Calculated properties

compound; space group; method; remark; result
ScPt2; I4/mmm; DFT (PBEsol); -; E_f -0.9 eV atom⁻¹
Au3Zn; P4/mmm; HSE06 hybrid DFT; without LO-TO splitting; maximum zone-center phonon frequency (no LO-TO splitting) 169 cm^-1